CsKRe2O8 (R-3m); r2SCAN shifted to the HSE06 gap; ordinary refractive index at 589 nm 1.82; refractive index along the c axis at 589 nm 1.81
Cs2YPuS4 (P2/m); r2SCAN+rVV10 shifted to the HSE06 gap; refractive index at 589 nm nearly normal to the ab plane 2.25; refractive index at 589 nm for light polarized at 4° to a 2.46; refractive index n along [010] at λ = 589 nm 2.54
KMnGa2(PO4)3·2H2O (C2/c, monoclinic); r2SCAN+U shifted to the HSE06 gap; refractive index n for 589 nm light polarised normal to (001) 1.58; n (E ∥ a, λ = 589 nm) 1.60; refractive index n along [010] at λ = 589 nm 1.61
KGe3As3 (Pnma, orthorhombic); r2SCAN+rVV10 shifted to the HSE06 gap; n (E ∥ a, λ = 589 nm) 3.93; refractive index n along [010] at λ = 589 nm 4.41; refractive index along the c axis at 589 nm 3.66